1. GeNi$_2$V, (010) slab, about 8 Å thick, orientation given in the ordered crystal's axes, with cobalt in place of the outermost nickel: HSE DOS within ~0.2 eV of E$_F$ 0.532 states/eV per atom
2. Ir$_2$Ni (I4/mmm, #139), (001) facet, 21.6 Å thick film: vdW-DF3-opt1 DOS within ~0.2 eV of E$_F$ 1.416 states/eV per atom
3. Au$_2$SbSn (R3m, #160), (11-20) facet, 4.1 Å thick film: GGA-PBEsol DOS within ~0.2 eV of E$_F$ 0.480 states/eV per atom
4. Ta4MoSSe9 (Cm), Sb substituting for Se (site 9 of 9), 1 in 27: r²SCAN DOS within ~0.4 eV of E$_F$ 0.628 states/eV per atom
5. Pb$_3$S$_2$Se$_3$Sn$_2$ (R3m, #160): r2SCAN+rVV10+SOC (remark: doubtful: it includes the strain energy of another functional's geometry) ΔH$_f$ -0.53 eV atom⁻¹
6. Hf$_{12}$In$_3$Mg (P4/mmm, #123): GGA-PBEsol DOS within ~0.4 eV of E$_F$ 0.822 states/eV per atom
7. AuHfPt$_2$, (110) slab, with a thickness of about 12 Å: GGA-PBEsol calculated band gap 0.00 eV
8. HfS$_2$Se$_4$Te$_2$Ti$_3$ (Cm, #8): r2SCAN+D3(BJ) (remark: doubtful) DOS within ~0.4 eV of E$_F$ 0.289 states/eV per atom
9. IrLaO$_4$ (P2$_1$/c, #14), Ru$_\text{Ir}$, 1/4 substitution: r²SCAN (remark: doubtful: the cells may be in different spin or electronic states, so their differences needn't come from the stated change) substitution energy E$_{sub}$ -1.65 eV
10. BaGe$_3$Pd (I4mm, #107): MACE-MPA-0 (machine-learned potential) volume 22.5 Å³ per atom
11. SeTe$_5$Zn$_6$ (Pmm2, #25), Cd$_\text{Zn}$ (site 1 of 4), 1/12 substitution: GAM calculated widest gap in the density of states around E$_F$ 1.165 eV, calculated E$_{gap}$ (HOMO-LUMO) 1.165 eV
12. C$_2$TaZr (Pmmn, #59), (010) facet, 4.6 Å thick film: r2SCAN+rVV10 (remark: doubtful: it includes the strain energy of another functional's geometry) γ$_{surf}$ 2.09 J m-2